First-principles data

Formula	Space group	Theory	Remark	Average band velocity magnitude at E_F [10⁵ m/s]
hcp zinc	P63/mmc	WC	doubtful	15.16